Calculations on Ir (fcc) sigma-9 (221)[11̄0] symmetric tilt boundary containing Co (solute on the Ir site 0.6 Å away from the interface plane, boundary area of 0.89 nm² per solute atom) with r2SCAN meta-GGA (remark: this method missed its lab check) yield a segregation energy from a substitutional site in bulk Ir (negative if bound) of 0.17 eV.